Computed values

Compound; Symmetry; Case; Method; Remark; Mean electron mass [electron masses]; lab value
brookite TiO2; Pbca; -; DFT (PBEsol); -; 1.37; TiO2 (anatase, I41/amd): electron mass 1 m_e (approximate)
lithium rubidium molybdate; P63, #173; -; DFT (r2SCAN); doubtful; 4.92; -
Ga2BN3; Imm2; -; revTPSS; -; 0.26; -
ordered Mg0.25Cd0.25Zn0.5Se0.5S0.5; Cm, #8; -; TASK; -; 0.22; -
TiSi4C5; R3m; -; LAK; -; 0.52; -
Mo1 Nb2 O8; Cmm2, #35; +1% biaxial strain in the (001) plane; WC; doubtful; 2.13; -
CsRbNaAs; P63mc; at 1 GPa; DFT (r2SCAN); -; 0.18; -
C6 N6 O3; P21, #4; -; r2SCAN+D4; -; 2.64; -